First-principles data

calcite-type indium borate by r2SCAN+rVV10 => me* 0.45 m₀
LaNiAl6 (P4/mmm), (102) surface, no spin by DFT-r2SCAN => surface formation energy 1.2 J m-2
Rh2O3(II)-type indium oxide by DFT-HSE06 => calculated Eg^dir 2.53 eV; vs observed: In2O3 (Ia-3): band gap 2.6 eV
Ba(OH)2·3H2O (Pnma, #62) by DFT-HSE06 => calculated Eg 6.6 eV